With DFT (r2SCAN), we obtain for CuAg3Br4 (Pm-3m, No. 221) (remark: doubtful: the cell and its end members may not have kept one structure) a formation energy referenced to the Fm-3m phases of AgBr and CuBr of 30.87 meV/atom.